DFT results

diffusion of the pair of substitutional O and a vacancy on N sites along the (0001) twin boundary in WC-type TaN by r2SCAN meta-GGA (remark: not checked against measurements) → defect formation energy at the boundary minus that of the same defect in bulk TaN -1.77 eV